## NbFe2Ni8 in C2/m, #12
r2SCAN results
log-log slope of magnetic moment versus volume: 1.03
bulk modulus −V(∂P/∂V): 206 GPa

## RhIr3Al4 in I4/mmm
r2SCAN results
CIE L*: 72
CIE 1976 a* coordinate: 2
CIELAB b*: 5
C* (CIELAB color): 5

## Cu2MgO4 in R3m, #160
r2SCAN results
average volume of copper atoms by Bader partitioning: 8.3 Å³
average volume of magnesium atoms by Bader partitioning: 4.7 Å³
average volume of oxygen atoms by Bader partitioning: 12.3 Å³

## Mn2GeTe4 in Pnma
r2SCAN+rVV10 results
average volume of manganese atoms by Bader partitioning: 14.0 Å³
average volume of germanium atoms by Bader partitioning: 20.4 Å³
average volume of tellurium atoms by Bader partitioning: 38.0 Å³

## Sr2MgUS5 in Cmc2_1, #36
HSE06 results
calculated Eg^dir: 2.34 eV

## yttrium(III) selenide in C2/m, #12
r2SCAN+rVV10 results
average volume of yttrium atoms by Bader partitioning: 15.1 Å³
average volume of selenium atoms by Bader partitioning: 37.2 Å³

## Li3SrCuN2 in I4_1md, #109
r2SCAN results
Cu quadrupolar coupling constant CQ (absolute value): 47.1 MHz
highest ν_NQR(Cu): 23.6 MHz

## BiCd2HfO6 in R3, #146
r2SCAN results
Hf quadrupolar coupling constant CQ (absolute value): 259 MHz
highest ν_NQR(Hf): 55.6 MHz

## KFeRhCl6 in P312
r2SCAN+U+rVV10 results
calculated band gap: 1.89 eV

## ScHfRuAl in P4mm
r2SCAN results
ρλ along the worst axis: 49.6 ×10⁻¹⁶ Ω m²

## GeSiO4 in P3_121, #152
r2SCAN results
incompressibility: 43 GPa

## pyrite-type Ir3Te8 in R-3, #148
r2SCAN+rVV10 results
mean Bader effective charge QB of Ir: -0.40 e
mean Bader effective charge QB of Te: 0.15 e

## C16H26FeSe2Si2 in P-1, #2
r2SCAN+rVV10 results
conduction-band density-of-states effective mass: 14 m_e
effective conduction band density of states (300 K): 1.3e+21 cm⁻³
energy difference between the first and second conduction bands: 0.00 eV
density of states effective mass of holes: 22 m_e
Nv at 300 K: 2.7e+21 cm⁻³
energy offset between the first and second valence bands: 0.00 eV

## Sc3RuZn2 in P4/mmm, #123
r2SCAN results
average volume of scandium atoms by Bader partitioning: 11.4 Å³
average volume of ruthenium atoms by Bader partitioning: 25.0 Å³
average volume of zinc atoms by Bader partitioning: 23.7 Å³

## C16H32N6NiO14 in P-1, #2
HSE06 results
calculated Eg^dir: 4.33 eV

## Pd8SiTe2 in C2/m, #12
r2SCAN results
unscreened Drude plasma frequency ħω_p: 3.58 eV
minimum unscreened plasma energy over polarizations: 2.85 eV
energy of the lowest-lying plasmon: 12.91 eV
LSPR quality factor −ε′/ε″ (λ = 633 nm): 0.18
solar absorptance at zero transmittance: 42 %
visible light transmittance of a 10 nm film: 28 %

## Y2RhZn in Amm2, #38
r2SCAN results
interband contribution to ε2 at 3 eV: 12
interband contribution to ε2 at 5 eV: 4.7

## Ti4C2AsS in P-6m2, #187
r2SCAN results
shortest Ti–C distance: 2.16 Å
shortest Ti–S distance: 2.51 Å
shortest Ti–As distance: 2.61 Å

## C15H16ClN3O4 in P-1, #2
r2SCAN+rVV10 results
mean Bader effective charge QB of C: 0.19 e
mean Bader effective charge QB of H: 0.13 e
mean Bader effective charge QB of O: -1.05 e
mean Bader effective charge QB of N: -1.32 e
mean Bader effective charge QB of Cl: 3.30 e

## Nb4InC2O in P-6m2, #187
r2SCAN results
C 2p orbital occupancy per atom: 3.2
band center ε_2p − EF of occupied C states: -5.10 eV
O 2p orbital occupancy per atom: 4.9
band center ε_2p − EF of occupied O states: -6.71 eV

## Cs2Co3(N3)8 in P21/c
HSE06 results
calculated band gap: 3.57 eV

## BiSc6S3 in P2_1/m, #11
r2SCAN results
ρλ along the worst axis: 83.5 ×10⁻¹⁶ Ω m²

## La3Co2B2N3 in I4/mmm
r2SCAN results
interband contribution to ε2 at 3 eV: 8.3
interband contribution to ε2 at 5 eV: 5.7

## CaCdGe in P-62m, #189
r2SCAN results
mean Bader effective charge QB of Ca: 1.37 e
mean Bader effective charge QB of Cd: -0.04 e
mean Bader effective charge QB of Ge: -1.33 e

## Y2Pt4AgAl3 in P-4m2
r2SCAN results
formation energy: -1.04 eV atom⁻¹

## BaNi6P2 in P4/mmm, #123
r2SCAN results
CIE L*: 79
CIE 1976 a* coordinate: 1
CIELAB b*: 8
C* (CIELAB color): 8

## AgGa4Al in C2/c, #15
r2SCAN results
interband contribution to ε2 at 3 eV: 9.2
interband contribution to ε2 at 5 eV: 2.7

## Ag4AuTe5 in I4/m, #87
r2SCAN+rVV10 results
interband contribution to ε2 at 3 eV: 8.4
interband contribution to ε2 at 5 eV: 6.4

## Au3Zn [R1]
r2SCAN results
D(EF): 0.20 per eV per atom

## Al2TeSe2 in I4_1md, #109
r2SCAN+rVV10 results
elastic stiffness constant C11: 65.3 GPa
elastic stiffness constant C12: 12.1 GPa
elastic stiffness constant C13: 13.6 GPa
elastic stiffness constant C33: 47.9 GPa
elastic stiffness constant C44: 21.9 GPa
elastic stiffness constant C66: 13.5 GPa

## K4Co3F12 in C2/m, #12
HSE06 results
largest sphere-integrated Co moment magnitude: 3.14 μ_B
largest sphere-integrated F moment magnitude: 0.15 μ_B

## TaVCr in Imma, #74
r2SCAN results
average volume of tantalum atoms by Bader partitioning: 16.6 Å³
average volume of vanadium atoms by Bader partitioning: 11.9 Å³
average volume of chromium atoms by Bader partitioning: 14.3 Å³